Computed values

compound & space group & method & remark & E$_b$^exc of the direct-exciton ground state [eV] & spectral position of the lowest-energy bright exciton [eV] & refractive index at 589 nm including excitonic effects \\
\hline
AuRb$_2$Cs$_2$I$_3$ & Cmmm & G0W0+BSE & - & 1.579 & 4.298 & 1.837 \\
CaFe2HfO6 & R3 & HSE06+BSE & not the ground state & 0.676 & 3.610 & 2.233 \\